Simulation summary

DFT-r2SCAN run on CGe6Si5Sn2 in #1, neutral C-on-Ge antisite (site 5 of 6), simulation box of 28 atoms finished: mean outward shift of the defect site's first shell of neighbours = -0.356 Å, largest shift of a host atom = 0.499 Å
TM run on GaLaPd in #187 finished: density of states within about 0.4 eV of the Fermi level = 0.793 states/eV per atom
DFT-r2SCAN run on Ta2Ir5RuSi4 in I4/mmm finished: shear modulus (Hill average) = 137.8 GPa, Young's modulus (Hill average) = 356.6 GPa, energy of mixing from TaRu3Si2 and TaIr3Si2 in the P4/mmm structure = -75.21 meV/atom, Poisson's ratio (Hill average) = 0.294, longitudinal speed of sound in a polycrystal = 5.534 km/s, transverse speed of sound in a polycrystal = 2.987 km/s
EAM (force field) run on AgNiTi4 in #123 finished: bulk modulus = 105 GPa
DFT-PBEsol run on CGeSiSn in #5 (remark: doubtful: it relaxed to a cell whose proportions differ from the given one's by over 8%) finished: volume = 17.8 Å³ per atom
DFT-HSE06 run on beta-HNSr(001) slab, film thickness 11.1 Å finished: ionization potential = 2.84 eV
DFT-r2SCAN run on MoSi2 in Pnma, Re substituting for Mo, 25% Re finished: lattice constant a = 6.088 Å, lattice constant b = 3.307 Å, lattice constant c = 8.324 Å, mean distance from the doped site to its 9 nearest neighbours = 2.580 Å, change in volume per atom = -0.779 %
DFT-HSE06 run on Mg6Sn3Sr2 in #189 finished: theoretical band gap = 0.00 eV
DFT-r2SCAN run on Al6CuPt in #47, neutral Cu-site vacancy, relative to the pure elements, supercell of 32 atoms finished: formation energy = 0.73 eV
PBEsol+DMFT run on O4SiZn2 in #122, Fe-for-Zn substitution, 1 in every 12 substituted finished: largest lasting moment of a d shell in the paramagnet = 3.867 μB, largest instantaneous moment of a d shell = 3.885 μB
DFT-HSE06 run on HfMoRhZr in #99, Pd-for-Rh substitution, 1 in every 8 substituted finished: density of states within about 0.4 eV of the Fermi level = 0.602 states/eV per atom
r²SCAN+D3(BJ) run on MoS4Se2Te2W3 in #156 finished: lattice constant a = 3.283 Å, lattice constant c = 26.02 Å